At the r2SCAN+rVV10 level, Ag2CdSnTe3S (space group Cm) (remark: may be too low, without LO-TO splitting) shows a largest phonon frequency in the Brillouin zone of 309 cm-1.